First-principles data

| Compound | Symmetry | Theory | E_form [eV/atom] |
|---|---|---|---|
| Pd5AuSn2 | Amm2 | DFT-PBEsol | -0.45 |